At the r²SCAN level, Mn<sub>3</sub>Ba<sub>3</sub>O<sub>7</sub> (space group No. 15) shows a D<sub>calc</sub> of 6.03 g/cc and a cohesive energy of 5.23 eV/atom. According to r2SCAN+U, double perovskite MoFeBa<sub>2</sub>O<sub>6</sub> (space group No. 225) has a D<sub>calc</sub> of 6.44 g/cc and an energy above the lowest-energy combination of other phases of -10 meV/atom. At the PBE level, TiNa<sub>2</sub>As<sub>2</sub> (space group No. 72) shows a D<sub>calc</sub> of 3.10 g/cc, an energy above the lowest-energy combination of other phases of 72 meV/atom and a cohesive energy of 3.25 eV/atom. At the r2SCAN+rVV10 level, BaCdSn2Se6 (space group P1) shows a D<sub>calc</sub> of 5.32 g/cc, an energy above the lowest-energy combination of other phases of 55 meV/atom and a cohesive energy of 3.54 eV/atom. At the r²SCAN level, ThCr2Si2-type Pd<sub>2</sub>LaAs<sub>2</sub> shows a D<sub>calc</sub> of 8.51 g/cc, an energy above the lowest-energy combination of other phases of 24 meV/atom, a cohesive energy of 4.56 eV/atom and a total density of states (TDOS) at E<sub>F</sub> of 0.30 per eV per atom. According to r²SCAN, NaH<sub>2</sub>PO<sub>4</sub>·H<sub>2</sub>O (space group No. 33) has a D<sub>calc</sub> of 2.11 g/cc, an energy above the lowest-energy combination of other phases of 1 meV/atom and a cohesive energy of 4.23 eV/atom. When it is measured, the density is 2.04 g/cm³ (given as specific gravity). According to r2SCAN+U+rVV10, KCoO2 (space group I-42d) has a D<sub>calc</sub> of 3.73 g/cc. Experimentally, KCoO2 (tetragonal, P4/nmm) has a density of 3.65 g/cm³ (powder, directly measured, not X-ray density). At the r²SCAN level, IrBe2 (space group I4/mmm) shows a D<sub>calc</sub> of 11.58 g/cc, an energy above the lowest-energy combination of other phases of 46 meV/atom, a cohesive energy of 5.47 eV/atom and a total density of states (TDOS) at E<sub>F</sub> of 0.19 per eV per atom.